| crystal | space group | system | method | remark | 295 K resistivity of a 5 nm-thick film [micro-ohm cm] | 295 K resistivity of a 10 nm-thick film [micro-ohm cm] | 295 K resistivity of a 20 nm-thick film [micro-ohm cm] |
|---|---|---|---|---|---|---|---|
| YCo₂B₂ | I4/mmm, no. 139 | J ∥ [11̄0] on (111), single crystal, Fuchs-Sondheimer-type diffuse surfaces with p = 0 | r2SCAN + a Boltzmann size-effect model | not checked against measurements; its bulk resistivity comes from a calculation that missed its lab check | 35.7 | 24.9 | 19.4 |